DFT results

DFT-r2SCAN gives Ba₂Mg₃Si₄ (space group C2/m) a near-Fermi-level density of states (DOS, window half-width ≈ 0.4 eV) of 0.254 states/eV per atom.
BEEF-vdW predicts that the (10-10) surface of Hf5In (space group P-62m) (9.4 Å film) has a theoretical energy gap of 0.0 eV.
DFT-HSE06 gives zinc substituting for copper (ZnCu) in Sc₄ZrCu (space group P4/mmm) (1 in 4) a near-Fermi-level density of states (DOS, window half-width ≈ 0.4 eV) of 0.828 states/eV per atom.
r2SCAN+D3(BJ) predicts that the neutral antimony self-interstitial (Sbᵢ) in ordered InP₀.₂₅As₀.₅Sb₀.₂₅ (space group P4̄m2) (32-atom cell, from the pure elements) (remark: doubtful) has an E_f of 3.2 eV.
DFT-PBEsol predicts that Sr3BiS4 (space group I4/mmm) has a formation enthalpy of -1.7 eV per atom.
DFT-PBEsol predicts that strontium substituting for calcium (SrCa) in ordered Ba₀.₅Ca₀.₅Te₂ (space group P4/nbm) (1 in 8) has a ΔE_sub of -0.2 eV.
DFT-HSE06 predicts that gallium substituting for mercury (GaHg) (site 3 of 4) in CdHg₂Te₃ (space group Pm) (1 in 8) has a theoretical HOMO-LUMO energy gap ΔEHL of 0.000 eV.
DFT-HSE06 predicts that a thin (100)-oriented layer of SrZn₂As₂ (about 8 Å thick (on the ordered crystal's own axes), with P for the outermost As) has a theoretical energy gap of 0.5 eV.
DFT-PBEsol gives Sc₂Zn₂Sn (space group C2/m) a mean atomic volume of 19 Å^3/atom.
MS-PBEl predicts that Rh₄CoAl₅ (space group P4/mmm) has a magnetic moment per atom of 0.0 Bohr magnetons per atom.
DFT-HSE06 gives rubidium substituting for cesium (RbCs) in CsPbAs (space group Cm) (1 in 12) (remark: doubtful: it includes the strain energy of another functional's geometry) a ΔE_sub of 0.0 eV.
DFT-HSE06 predicts that a TaMoSi(101̄0) slab (space group P6̄2m) (17.9 Å film) has a near-Fermi-level density of states (DOS, window half-width ≈ 0.2 eV) of 0.342 states/eV per atom.
DFT-r2SCAN gives Sc3InSi4O14 (space group R-3m) an electron effective mass of 0.65 m0.
DFT-HSE06 gives Zr substituting for Sc (site 2 of 2) in Y2Sc2GaN5 (space group R3m) (1 in 6) (remark: doubtful: it includes the strain energy of another functional's geometry) a ΔE_sub of 0.0 eV.
AM05 predicts that a Ni₅In(100) slab (space group Cmmm) (7.3 Å film) has a work function Φ of 4.5 eV.
rMS-RPBEl gives TaW2MoN4 (space group P-6m2) a near-Fermi-level density of states (DOS, window half-width ≈ 0.4 eV) of 0.306 states/eV per atom.
DFT-PBEsol gives RhCu₂Al₃ (space group P3̄m1) a lowest zone-center optical phonon frequency (negative if imaginary) of 109.7 cm^-1.
DFT (LDA) predicts that a WMn₂Ga(110) slab (space group Fm3̄m) (8.3 Å film) (remark: doubtful: it includes the strain energy of another functional's geometry) has a surface formation energy of 2.8 J m⁻².
DFT-r2SCAN gives a η-Ti₃N₂(112̄0) slab (4.5 Å film) a work function Φ of 3.1 eV.
PET-MAD-S 1.6 (machine-learned potential) gives BaCuAlSi₂ (space group I4̄m2) a bulk modulus B0 of 71 GPa.
DFT-PBEsol gives Mg₃TiCoRh₃ (space group I2₁2₁2₁) a formation enthalpy of -0.4 eV per atom.
rev-vdW-DF2 gives V2Cl3Br3 (space group P-62m) a formation enthalpy of -1.3 eV per atom.
DFT-HSE06 gives a monoclinic double perovskite Sr₂InNbO₆(010) slab (8.6 Å film) a theoretical energy gap of 3.9 eV.
SevenNet-0 (machine-learned potential) predicts that the (100) surface of ScPtIn2 (space group I4/mmm) (9.0 Å film) has a surface formation energy of 0.8 J m⁻².